Computed values

With hybrid DFT (HSE06), we obtain for LiNbO3-type magnesium metastannate a mean atomic volume of 11.1 Å³/atom.
Calculations on BiLaCaSrO6 [Pc, No. 7] with the study of doping limits (r2SCAN, against HSE06's band edges) yield an n-type doping limit below the CBM of 1.40 eV and a p-type doping limit above the VBM of 1.87 eV.
Calculations on InPt8Ac3 [R3m, No. 160] with DFT (r2SCAN) yield a B_0 of 125 GPa.
Calculations on Mg27PoSe26 [Fm-3m, No. 225] with DFT (r2SCAN) yield a mean atomic volume of 20.8 Å³/atom.
Calculations on Mo8Ga7CoO32 [Fmm2, No. 42] with r2SCAN+U yield a B_0 of 220 GPa.
With GW (G0W0@r2SCAN), we obtain for Zn3MgSe4 [I-42m, No. 121] (start: r²SCAN) a calculated E_g of 3.07 eV.
Calculations on the Ga2Rh3Sc (100) surface [Cmmm, No. 65] with DFT (r2SCAN) yield a surface energy of 1.80 J/m^2.
Calculations on BeCu2SiTe4 [I-4, No. 82] with hybrid DFT (HSE06) yield a mean atomic volume of 25.2 Å³/atom.